Simulation summary

With PBEsol, we obtain for Cs2RbInI4 (P2/m) a bulk modulus B_0 of 12 GPa.

Calculations on BeGeSb2 (#122) with PET-OMat-S (machine-learned potential) yield a bulk modulus B_0 of 52 GPa.

Calculations on Pd2Au2Zn (#139) with HISS yield a bulk modulus B_0 of 151 GPa.

Calculations on ordered PbS0.25Se0.5Te0.25 (#10) with PET-OMat-S (machine-learned potential) yield a bulk modulus B_0 of 45 GPa.

Calculations on ScPt8 (#139) with SevenNet-0 (machine-learned potential) yield a bulk modulus B_0 of 207 GPa.

With PET-OMat-S (machine-learned potential), we obtain for CsVSe2 (#15) a bulk modulus B_0 of 15 GPa.

Calculations on BaAu2Ga (#166) with PBEsol yield a bulk modulus B_0 of 59 GPa.

With PBEsol, we obtain for Ti3Ir2NiSi3 (#189) a bulk modulus B_0 of 212 GPa.

With PET-MAD-S 1.6 (machine-learned potential), we obtain for Sc6AgAuIn4 (#139) a bulk modulus B_0 of 70 GPa.

Calculations on InGaB3Sb5 (Cm) with MACE-MPA-0 (machine-learned potential) yield a bulk modulus B_0 of 69 GPa.

With PET-MAD-S 1.6+D3(BJ) (machine-learned potential), we obtain for CsGeSe3 (#2) a bulk modulus B_0 of 16 GPa.

Calculations on ordered Mg0.25Hg0.75S0.5Se0.5 (#42) with PBEsol yield a bulk modulus B_0 of 54 GPa.